First-principles data

Compound; Space group; Case; Theory; Remark; Ionization energy [eV]; experimental value
In2GaAs3; I-4m2; (100) surface, 8.4 Å film; vdW-DF; -; 4.86; -
α-LiAlO2; R-3m; (11-20) surface, 8.4 Å film; DFT-PBE; -; 5.86; -
W2S3Se; Cm; isolated sheet, 2L; rev-vdW-DF2; doubtful; 4.77; -
Ga2SeS; P-3m1; isolated sheet, 2L; DFT (LDA); -; 5.99; -
tin silicide (SnSi2); P-3m1; (11-20) slab, 4.1 Å slab, dangling bonds saturated with H; hybrid DFT (HSE06); -; 5.53; -
InGaAl2P4; Cm; (010) surface, 3.9 Å film; DFT-PBEsol; -; 5.78; -
rubidium sulfide; -; (111)-oriented film, approx. thickness 9 Å, K instead of the outermost Rb; WC; -; 2.89; -
GeSiO4; Cmmm; (1 0 0) slab, slab thickness = 12.3 Å; HSE03; -; 9.19; -
BiSrO2Br; Cmcm; (1 0 0) slab, slab thickness = 11.7 Å; hybrid DFT (HSE06); -; 6.93; -
rhombohedral Al4C3; R-3m; (11-20) surface, 6.7 Å film; DFT-PBE; -; 4.73; -
δ-gallium selenide; P6_3mc; isolated sheet, 2L; r2SCAN+D4; -; 5.74; GaSe (phase not stated): ionisation energy = 5.4 eV
Janus SnSSe; P3m1; sheet, 4 layers; PBE+D3(BJ); doubtful; 6.34; -
potassium triselenide; Cmc2_1; (1 1 0) slab, slab thickness = 6.0 Å; DFT-PBE; -; 4.18; -
hexagonal diamond (carbon); -; (0001) slab, 8.3 Å slab, dangling bonds saturated with H; DFT (LDA); -; 3.56; -
γ-TaNO; -; (0 0 1) slab, slab thickness = 19.2 Å; DFT-PBEsol; -; 6.10; -
bismuth oxyselenide; I4/mmm; (1 0 1) slab, slab thickness = 11.2 Å; DFT-PBEsol; -; 4.40; Bi2O2Se (I4/mmm): ionisation energy = 5.1 eV (n-type, valence band level)